{"compound": "Cu3MgCo4O12", "space_group": "Im-3", "method": "r2SCAN+U", "magnetisation [T]": 0.026, "spin polarisation at Fermi level [%]": -32}
{"compound": "vanadium tetrachloride (VCl4)", "space_group": "P-1", "method": "r2SCAN+U+rVV10", "bulk over shear modulus": 1.60, "longitudinal sound speed [km/s]": 2.63, "transverse sound speed [km/s]": 1.53, "mean sound speed [km/s]": 1.70, "Debye temperature [K]": 167, "minimum lattice thermal conductivity [W/(m K)]": 0.34}
{"compound": "RbMnF4·H2O", "space_group": "C2/c", "method": "r2SCAN+U", "effective density of valence states at 300 K [per cm³]": 1.3e+21, "distance to the next valence band of its spin [eV]": 0.00, "distance to the valence top of the other spin [eV]": 0.39}
{"compound": "Zr6ZnIn", "space_group": "P4/mmm", "method": "r2SCAN", "absorption of a small sphere in water (400 to 700 nm) [μm²/μm³]": 15, "absorption of a small sphere in water (700 to 1350 nm) [μm²/μm³]": 4.0}
{"compound": "Ba2InWO6", "space_group": "I4/mmm", "method": "r2SCAN+U", "electrons per atom (filled shells, Ba 5p)": 5.9, "band centre from the valence band top (filled shells, Ba 5p) [eV]": -12.72, "electrons per atom (filled shells, In 5s)": 0.5, "band centre from the valence band top (filled shells, In 5s) [eV]": -7.85, "electrons per atom (filled shells, In 5p)": 0.7, "band centre from the valence band top (filled shells, In 5p) [eV]": -5.65}
{"compound": "CaRh3Ge2", "space_group": "P6/mmm", "method": "r2SCAN", "unscreened plasma energy of free electrons [eV]": 5.58, "least unscreened plasma energy over polarisations [eV]": 3.17, "plasmonic quality −ε1/ε2 at 633 nm": 0.30, "sunlight absorbed by an opaque piece [%]": 39, "daylight through a 10 nm film [%]": 31, "mean interband ε2 from 800 to 2500 nm": 18}
{"compound": "In2(N2H6)F8·2H2O", "space_group": "P-1", "method": "r2SCAN+rVV10", "elastic constant (C44) [GPa]": 31.2, "elastic constant (C55) [GPa]": 19.3, "elastic constant (C66) [GPa]": 25.1, "elastic constant (C14) [GPa]": -4.5, "elastic constant (C15) [GPa]": -6.3, "elastic constant (C16) [GPa]": -11.6}
{"compound": "Er2CoGa8", "space_group": "P4/mmm", "method": "r2SCAN", "permittivity at 633 nm (ε1)": -3.8, "permittivity at 633 nm (ε2)": 33}
{"compound": "Y3Ni2Si2", "space_group": "Immm", "method": "r2SCAN", "field gradient Vzz (Ni) [×10²¹ V/m²]": -3.99, "field gradient's asymmetry (Ni)": 0.09, "quadrupole coupling size (Ni) [MHz]": 15.6, "highest NQR line (Ni) [MHz]": 7.83, "field gradient Vzz (Si) [×10²¹ V/m²]": 1.09, "field gradient's asymmetry (Si)": 0.14}
{"compound": "Zr3NiIrAuAl3", "space_group": "P-6", "method": "r2SCAN", "reflectance (450 nm) [%]": 48, "reflectance (550 nm) [%]": 57, "reflectance (633 nm) [%]": 57, "reflectance (650 nm) [%]": 58}
{"compound": "Ag12Sb4S13", "space_group": "I-43m", "method": "r2SCAN", "states at the Fermi level per eV per atom of its element (Ag 4d)": 0.60, "states at the Fermi level per eV per atom of its element (Sb 5s)": 0.073, "states at the Fermi level per eV per atom of its element (Sb 5p)": 0.20, "states at the Fermi level per eV per atom of its element (S 3p)": 1.18}
{"compound": "cobalt dioxide (CoO2)", "space_group": "C2/m", "method": "r2SCAN+U+rVV10", "electrons per atom (filled shells, Co 3d)": 6.9, "band centre from the valence band top (filled shells, Co 3d) [eV]": -3.58, "electrons per atom (filled shells, O 2p)": 4.8, "band centre from the valence band top (filled shells, O 2p) [eV]": -3.06}
{"compound": "C22H30N4O2", "space_group": "P-1", "method": "HSE06", "calculated least direct gap [eV]": 2.45, "calculated band gap with spin-orbit coupling [eV]": 2.44}
{"compound": "CaLa8Co2", "space_group": "C2/m", "method": "r2SCAN", "interband ε2 (3 eV)": 12, "interband ε2 (5 eV)": 4.0}
{"compound": "Cs4TlBr6", "space_group": "R-3", "method": "r2SCAN+rVV10", "electrons per atom (filled shells, Cs 5p)": 6.0, "band centre from the valence band top (filled shells, Cs 5p) [eV]": -7.45, "electrons per atom (filled shells, Tl 6s)": 1.5, "band centre from the valence band top (filled shells, Tl 6s) [eV]": -4.72, "electrons per atom (filled shells, Tl 6p)": 1.2, "electrons per atom (filled shells, Br 4p)": 5.6}
{"compound": "YZnSn", "space_group": "P6_3/mmc", "method": "r2SCAN", "states at Fermi level with spin-orbit coupling [per eV per atom]": 0.15}